Computed values

formula & space group & system & theory & formation enthalpy [eV/atom] \\
\hline
NbNi5Te2 & I4/mmm & - & r2SCAN+rVV10 & -0.2 \\
PdPtS2 & Pmmm & no spin & r²SCAN & -0.5 \\
Mn3Fe3SiAs2 & P-62m & - & r²SCAN & -0.3 \\
BaMnS3 & P6_3/mmc & - & PBE & -1.2 \\
BiThO2F3 & P2_1/m & - & r²SCAN & -3.3 \\
NaCu2InI6 & R3 & - & r2SCAN+rVV10 & -0.6 \\
Lu3Rh2In4 & P-6 & - & PBE & -0.6 \\
CuZnVSe4 & I-4 & - & r2SCAN+rVV10 & -0.5 \\